Calculations on the (001) GaO surface (P4<sub>1</sub>2<sub>1</sub>2) (11.2 Å film) with hybrid DFT (HSE06) yield a work function Φ of 5.29 eV.
Calculations on the (11-20) Sr<sub>3</sub>Ni<sub>3</sub>Ga<sub>4</sub> surface (R3m) (10.3 Å film) with hybrid DFT (HSE06) yield a work function Φ of 2.99 eV.
With r2SCAN+SOC, we obtain for the (10-11) Au<sub>2</sub>Sn<sub>3</sub> surface (R-3c) (11.7 Å film) a work function Φ of 4.51 eV.
With DFT (LDA), we obtain for the (11-20) Ti<sub>2</sub>GeN surface (R-3m) (9.0 Å film) a work function Φ of 3.41 eV.
With HSE12, we obtain for a (100) slab of TaRu<sub>2</sub>Ge (about 8 Å thick (on the ordered crystal's own axes)) a work function Φ of 4.67 eV.
Calculations on the (0001) FeCu<sub>2</sub>Al<sub>4</sub> surface (R-3m) (19.7 Å film) with PBEsol+SOC yield a work function Φ of 4.33 eV.
Calculations on the (110) surface of TaPt8 (I4/mmm) (17.7 Å film) with r2SCAN+SOC yield a work function Φ of 5.36 eV.
With DFT-PBEsol, we obtain for the (11-20) surface of TaNbN2 (P-6m2) (4.4 Å film) a work function Φ of 4.07 eV.